First-principles data

SrAgCrSe3 (P21/m), neutral Se-on-Ag antisite, 24-atom cell by DFT (r2SCAN) => mean outward displacement of first-shell atoms from the defect site 0.059 Å, maximum displacement of a host atom from its unrelaxed position 0.643 Å
Fe3Pt13 (Amm2), neutral Fe vacancy (next to 3 Fe and 9 Pt), 32-atom cell by DFT (PBEsol) => mean outward displacement of first-shell atoms from the defect site -0.018 Å, maximum displacement of a host atom from its unrelaxed position 0.061 Å
Ge5S2SeTe2 (Cm), (010) surface plane, 5.9 Å thick film by DFT (PBEsol) => electron affinity χ 4.57 eV
Sr2AgAuBi2 (P-4m2) by SevenNet-l3i5 (machine-learned potential) => Debye temperature ΘD from the average sound velocity 78.11 K
Fe2Pd4SeS3 (Cm) by hybrid DFT (HSE06) (remark: doubtful: it includes the strain energy of another functional's geometry) => ΔE_mix vs. Ibam FePd2Se2 and Ibam FePd2S2 42.55 meV per atom
CdZn3O4 (R-3m) by MACE-MPA-0 (machine-learned potential) => G_VRH 52.72 GPa, Hill Young's modulus EH 142.4 GPa, c11 229.1 GPa, c12 125.1 GPa, c13 114.5 GPa, c33 262.0 GPa
Nb3S4 (P6_3/m), zinc-for-niobium substitution, 1 of 12 replaced by r²SCAN+D3(BJ)-ATM => density of states N(E) averaged over approximately EF ± 0.4 eV 0.339 states/eV per atom
stannite Cu2CdSnSe4 (I-42m), Al substituting for Sn, 1 in 4 by PET-OMAD-S (machine-learned potential) => substitution energy E_sub -1.14 eV
CrIr2Rh (I-4m2) by DFT (PBEsol) => volume per atom 13.3 A^3/atom
Nb2AsP (C2), tantalum-for-niobium substitution (site 5 of 5), 1 of 16 replaced by rev-vdW-DF2 (remark: doubtful: it includes the strain energy of another functional's geometry) => substitution energy E_sub 0.17 eV
In2S3 (R-3c), Y substituting for In, 6.25% Y by hybrid DFT (HSE06) => computed largest eigenvalue gap in the neighborhood of the Fermi level 1.627 eV, computed HOMO-LUMO energy gap ΔEHL 1.627 eV; vs experiment: undoped In2S3 (β, I41/amd): band gap 2.0 eV
Heusler HfPd2Sn by BEEF-vdW => density of states N(E) averaged over approximately EF ± 0.4 eV 0.416 states/eV per atom
PbZnSeTe (P3m1), sheet, 3 layers by HSE06+D3 => nearest-neighbor distance averaged over all atoms 2.682 Å, z_max − z_min of the atomic positions 21.87 Å, average interlayer spacing 8.418 Å
BaSrPt (P3m1), neutral Ba vacancy, 27-atom cell, from the pure elements by DFT (PBEsol) => E_f 2.70 eV
BaTiPt (P4/nmm), gold-for-platinum substitution, 1 of 8 replaced by hybrid DFT (HSE06) (remark: doubtful: it includes the strain energy of another functional's geometry) => substitution energy E_sub 1.38 eV
UB2O6 (uranyl metaborate) (C2), freestanding sheet, 2 layers thick by rVV10 => energy of cleavage 0.43 J/m²